{"compound": "ordered Mg0.6Zn0.4O", "space_group": "No. 166", "system": "O-site N (NO) (site 1 of 3), 1 out of 20", "method": "GGA-PBE", "total spin magnetic moment of the cell [Bohr magnetons]": 1, "highest spin moment of any atom [Bohr magnetons]": 0.442}
{"compound": "RbLaS2", "space_group": "No. 166", "system": "S-site As (AsS), 1 out of 14", "method": "r²SCAN", "total spin magnetic moment of the cell [Bohr magnetons]": 1, "highest spin moment of any atom [Bohr magnetons]": 0.506}
{"compound": "Co2CuAg", "space_group": "No. 187", "system": "Co-site Au (AuCo) (next to 6 Co and 6 Cu), 25% Au substitution", "method": "AM05", "remark": "doubtful", "total spin magnetic moment of the cell [Bohr magnetons]": 4.862}
{"compound": "YSc2InN4", "space_group": "I4/mmm", "system": "neutral Y vacancy, 32-atom cell", "method": "WC", "remark": "doubtful: the moment doesn't fit the electron count, so bands are partly filled on this k-mesh", "total spin magnetic moment of the cell [Bohr magnetons]": 1.986, "highest spin moment of any atom [Bohr magnetons]": 0.390}
{"compound": "cubic perovskite SrTiO3", "system": "Ti-site Sb (SbTi), 1 out of 7", "method": "r²SCAN", "remark": "doubtful: the moment doesn't fit the electron count, so bands are partly filled on this k-mesh", "total spin magnetic moment of the cell [Bohr magnetons]": 0.777, "highest spin moment of any atom [Bohr magnetons]": 0.130}
{"compound": "HfZrSi2O8", "space_group": "No. 119", "system": "Si-site Al (AlSi) (site 1 of 2), 1 out of 6", "method": "GGA-PBEsol", "remark": "doubtful", "total spin magnetic moment of the cell [Bohr magnetons]": 0.483, "highest spin moment of any atom [Bohr magnetons]": 0.043}
{"compound": "BaAl2Si2O8", "space_group": "P-3", "system": "Ga substituting for Si, 1 in 6", "method": "GGA-PBEsol", "total spin magnetic moment of the cell [Bohr magnetons]": 1, "highest spin moment of any atom [Bohr magnetons]": 0.365}
{"compound": "GeSi2N4", "space_group": "No. 6", "system": "neutral N vacancy (VN) (site 1 of 8), 28-atom supercell", "method": "WC", "total spin magnetic moment of the cell [Bohr magnetons]": 0.998, "highest spin moment of any atom [Bohr magnetons]": 0.327}
{"compound": "Al6PAs2Sb3", "space_group": "No. 156", "system": "Sb-site Si (SiSb) (site 3 of 3), 1 out of 12", "method": "r²SCAN", "remark": "doubtful: the moment doesn't fit the electron count, so bands are partly filled on this k-mesh", "total spin magnetic moment of the cell [Bohr magnetons]": 0.555, "highest spin moment of any atom [Bohr magnetons]": 0.041}
{"compound": "HfZrGe2O8", "space_group": "No. 82", "system": "O-site N (NO) (site 1 of 2), 1 out of 16", "method": "GGA-PBE", "total spin magnetic moment of the cell [Bohr magnetons]": 1, "highest spin moment of any atom [Bohr magnetons]": 0.891}
{"compound": "VSeO4", "space_group": "P21/c", "system": "Cl substituting for O (next to 1 Se and 1 V), 6.25% Cl", "method": "AM05+U", "total spin magnetic moment of the cell [Bohr magnetons]": 5, "highest spin moment of any atom [Bohr magnetons]": 1.460}
{"compound": "MgSO4", "space_group": "Pnma", "system": "N substituting for O (site 2 of 3), 3.12% N", "method": "LDA", "total spin magnetic moment of the cell [Bohr magnetons]": 1, "highest spin moment of any atom [Bohr magnetons]": 0.625}
{"compound": "InAl2P3", "space_group": "No. 156", "system": "Al-site Ge (GeAl) (site 2 of 2), 1 out of 8", "method": "GGA-PBE", "remark": "doubtful: the moment doesn't fit the electron count, so bands are partly filled on this k-mesh", "total spin magnetic moment of the cell [Bohr magnetons]": 0.553, "highest spin moment of any atom [Bohr magnetons]": 0.092}
{"compound": "KMgP", "space_group": "P4/nmm", "system": "Ba substituting for K, 1 in 8", "method": "GGA-PBE", "remark": "doubtful", "total spin magnetic moment of the cell [Bohr magnetons]": 0.007, "highest spin moment of any atom [Bohr magnetons]": 0.001}
{"compound": "SnSi5C6", "space_group": "No. 146", "system": "Sn-site Bi (BiSn), 1 out of 4", "method": "r²SCAN+D3(BJ)", "remark": "doubtful", "total spin magnetic moment of the cell [Bohr magnetons]": 0.926}
{"compound": "CsCl-type KCl", "system": "Cl-site O (OCl), 1 out of 16", "method": "LDA", "total spin magnetic moment of the cell [Bohr magnetons]": 1}
{"compound": "YGaN2", "space_group": "No. 115", "system": "neutral Y vacancy (VY), 32-atom supercell", "method": "GGA-PBEsol", "total spin magnetic moment of the cell [Bohr magnetons]": 3, "highest spin moment of any atom [Bohr magnetons]": 0.411}
{"compound": "ScGa2AlO6", "space_group": "No. 146", "system": "neutral Al vacancy (VAl), 40-atom supercell", "method": "GGA-PBEsol", "total spin magnetic moment of the cell [Bohr magnetons]": 3, "highest spin moment of any atom [Bohr magnetons]": 0.335}
{"compound": "ordered Ge1.5Si1.5N4", "space_group": "No. 146", "system": "N-site C (CN) (next to 3 Ge), 1 out of 16", "method": "PBE+D3(BJ)", "total spin magnetic moment of the cell [Bohr magnetons]": 1, "highest spin moment of any atom [Bohr magnetons]": 0.424}
{"compound": "Mg2SnSiN4", "space_group": "I-4", "system": "neutral Mg vacancy (site 2 of 2), 32-atom cell", "method": "LDA", "total spin magnetic moment of the cell [Bohr magnetons]": 2, "highest spin moment of any atom [Bohr magnetons]": 0.295}
{"compound": "Ga5AlP6", "space_group": "No. 156", "system": "neutral Ga vacancy (VGa) (site 1 of 5), 48-atom supercell", "method": "GGA-PBE", "remark": "doubtful", "total spin magnetic moment of the cell [Bohr magnetons]": 0.975}
{"compound": "Sb4SSe3I4", "space_group": "Pm", "system": "neutral Sb vacancy (site 2 of 4), 24-atom cell", "method": "vdW-DF-cx", "remark": "doubtful", "total spin magnetic moment of the cell [Bohr magnetons]": 0.469, "highest spin moment of any atom [Bohr magnetons]": 0.128}
{"compound": "rutile SnO2", "space_group": "No. 136", "system": "O-site N (NO), 1 out of 32", "method": "r²SCAN", "total spin magnetic moment of the cell [Bohr magnetons]": 1, "highest spin moment of any atom [Bohr magnetons]": 0.729}
{"compound": "PbTiO3", "space_group": "No. 35", "system": "O-site Cl (ClO) (2-fold site), 1-in-24 doping, with -2.4% equibiaxial strain parallel to (110)", "method": "LDA", "remark": "doubtful", "total spin magnetic moment of the cell [Bohr magnetons]": 0.100, "highest spin moment of any atom [Bohr magnetons]": 0.016}
{"compound": "ordered Ge0.5Si0.5O2", "space_group": "No. 65", "system": "O-site N (NO) (next to 2 Ge and 1 Si), biaxial ε_∥ = -1% on (001) ≡ {001}_tet, 12.5% N", "method": "GGA-PBEsol", "total spin magnetic moment of the cell [Bohr magnetons]": 0.991}
{"compound": "ScGaO3", "space_group": "C2/m", "system": "N substituting for O (next to 1 Ga and 2 Sc), 5.56% N", "method": "GGA-PBEsol", "total spin magnetic moment of the cell [Bohr magnetons]": 1, "highest spin moment of any atom [Bohr magnetons]": 0.528}
{"compound": "ordered In0.5Ga1.5O3", "space_group": "No. 8", "system": "O-site N (NO) (site 1 of 6), 5.56% N substitution", "method": "GGA-PBEsol", "total spin magnetic moment of the cell [Bohr magnetons]": 1, "highest spin moment of any atom [Bohr magnetons]": 0.557}
{"compound": "ZrSSe", "system": "neutral Se vacancy (site 2 of 3) in a sheet, 24-atom cell", "method": "LDA", "remark": "doubtful", "total spin magnetic moment of the cell [Bohr magnetons]": 0.000}
{"compound": "InAlAsSb", "space_group": "P3m1", "system": "Pb substituting for In, 1 in 9", "method": "GGA-PBEsol", "remark": "doubtful", "total spin magnetic moment of the cell [Bohr magnetons]": 0.199, "highest spin moment of any atom [Bohr magnetons]": 0.017}
{"compound": "Al2NP", "space_group": "P3m1", "system": "neutral P-on-Al antisite (3-fold site), 36-atom cell", "method": "PBE+D3", "remark": "doubtful", "total spin magnetic moment of the cell [Bohr magnetons]": 0.407, "highest spin moment of any atom [Bohr magnetons]": 0.459}
{"compound": "Na3BiSe4", "space_group": "I-43m", "system": "neutral Bi vacancy, 32-atom cell", "method": "r²SCAN", "remark": "doubtful", "total spin magnetic moment of the cell [Bohr magnetons]": 0.257, "highest spin moment of any atom [Bohr magnetons]": 0.029}
{"compound": "Li2HfF6", "space_group": "P-31m", "system": "neutral Hf-on-Li antisite, 27-atom cell", "method": "GGA-PBE", "total spin magnetic moment of the cell [Bohr magnetons]": 0.999}